Computed values

MgTiZnGa (space group Pmmm, #47) by HSE → bulk modulus 92 GPa
Cu6Ga2N (space group Fm-3m, #225) by PET-OMAD-S (machine-learned potential) → bulk modulus 135 GPa
MgTa2S6 (space group C2/m, #12) by MACE-MPA-0 (machine-learned potential) → bulk modulus 27 GPa
LaScPt2 (space group Amm2, #38) by PET-MAD-S 1.6 (machine-learned potential) → bulk modulus 96 GPa